compound, space group, case, theory, remark, result
NaICl₂, #194, "(101̄0) surface, 3.8 Å thick", r2SCAN, -, ionization energy 6.2 eV
Ba₂MgAgAl₄, #12, -, r2SCAN, -, mean atomic volume 29 Å3/atom
MgPb2S2Se, I4/mmm, "neutral Pb interstitial, 30-atom cell, from the pure elements", LAK, doubtful: it includes the strain energy of another functional's geometry, E_form 3.2 eV
GaAlAs2, P-3m1, "(11-20) surface, 11.2 Å film", LDA, -, workfunction 5.6 eV
Cu3AsS4, P-43m, "Bi substituting for As, 1 in 4", HSE06, doubtful: it includes the strain energy of another functional's geometry, ΔE_sub 0.3 eV
TlCuF3, I4/mcm, "neutral Tl vacancy, 30-atom cell", PBEsol, "doubtful: the average over energy may be far from the value at the Fermi level itself, and can even change the other way", density of states within about 0.4 eV of the Fermi energy 0.397 states/eV per atom
CaZnIn₄, #63, -, MACE-MPA-0 (machine-learned potential), without LO-TO splitting, highest optical phonon frequency at Γ 149 cm⁻¹
LuMn₂C₂, #70, -, PBEsol, -, formation energy per atom -0.4 eV per atom